Computed values

In₄Bi in No. 164 was studied in BLYP (remark: doubtful: it includes the strain energy of another functional's geometry), where its formation energy equals 0.16 eV per atom.

Sn₆Cd₂TeSe₇ in No. 139 was studied in PBEsol, where its formation energy equals -0.42 eV per atom.

Within PBEsol, niobium dioxide in No. 88 is found to have a formation energy of -2.65 eV per atom. In the lab, NbO2 (I) shows a formation enthalpy of -794.96 kJ/mol (single crystal, 298.15 K, oxygen bomb calorimetry).

Hf₃AlN in No. 63 was studied in PET-OMat-S (machine-learned potential), where its formation energy equals -0.99 eV per atom.

Y4Hf3Zr3O18 in Cm was studied in PBEsol, where its formation energy equals -3.48 eV per atom.

Within PET-OMAD-S (machine-learned potential), Cd₃Be₂S₃Te₂ in No. 119 is found to have a formation energy of -0.51 eV per atom.

Within vdW-DF-cx, PdCu₂F₅ in No. 12 (remark: doubtful: it includes the strain energy of another functional's geometry) is found to have a formation energy of -1.14 eV per atom.

HfTiZr₂O₂ in No. 1 was studied in HSE06 (remark: doubtful: it includes the strain energy of another functional's geometry), where its formation energy equals -1.79 eV per atom.